Calculated properties

compound  space group  theory  plasma frequency [eV]  rms Fermi velocity [×10⁵ m/s]  resistivity times mean free path [×10⁻¹⁶ Ω m²]  lowest plasma frequency [eV]  highest plasma frequency [eV]  resistivity times mean free path along best axis [×10⁻¹⁶ Ω m²]
orthorhombic NiAl₃  Cmcm, orthorhombic  DFT (r2SCAN)  5.79  7.88  12.7  4.94  6.19  10.7